r2SCAN+rVV10 shifted to the HSE06 gap predicts that La2AgScTe5 (Cmc21) has a refractive index at 589 nm (along a) of 3.78, a refractive index at 589 nm (along b) of 4.26 and a refractive index at 589 nm (along c) of 4.14.

r2SCAN predicts that Ac2Al2Ge (Cmcm) has a plasma frequency of 2.55 eV, a rms Fermi velocity of 4.10 ×10⁵ m/s, a resistivity times mean free path of 32.4 ×10⁻¹⁶ Ω m², a lowest plasma frequency of 0.93 eV, a highest plasma frequency of 3.59 eV and a resistivity times mean free path along best axis of 16.4 ×10⁻¹⁶ Ω m².

r2SCAN+rVV10 predicts that In2AlAsSe3 (Cm) has a gap slope with pressure of 84.4 meV/GPa, a computed gap slope with log volume of -3.16 eV, a computed least direct gap slope with log volume of -2.84 eV and a hydrostatic bulk modulus of 37.5 GPa.

r2SCAN+rVV10 gives C14H14CdO8 (P-1) an elastic constant (C44) of 21.9 GPa, an elastic constant (C55) of 14.6 GPa, an elastic constant (C66) of 7.4 GPa, an elastic constant (C14) of -5.9 GPa, an elastic constant (C15) of 5.1 GPa and an elastic constant (C16) of -6.1 GPa.

r2SCAN predicts that Y4SnGe2 (I-42d) has an absorption of a small sphere in water (400 to 700 nm) of 16 μm²/μm³ and an absorption of a small sphere in water (700 to 1350 nm) of 4.9 μm²/μm³.

r2SCAN predicts that HfMnAs2 (P-3m1) has an interband ε2 (3 eV) of 13 and an interband ε2 (5 eV) of 8.8.

r2SCAN gives Ca5Ag2 (C2/c) a formation energy of -0.20 eV per atom.

r2SCAN+U gives CaCu3V4O12 (R-3) a magnetic moment of 0.05 μB per atom.